DFT results

| formula | case | method | theoretical electronic band gap [eV] |
|---|---|---|---|
| Mg₂Eu | (101̄0) thin film, about 11 Å thick, with calcium in place of the outermost europium | hybrid DFT (HSE06) | 0.00 |